Formula	Symmetry	Theory	avg. distance from W to its 8 NNs [Å]
intermetallic FeW$_7$Ni$_2$	Amm2, No. 38	DFT-PBEsol	2.662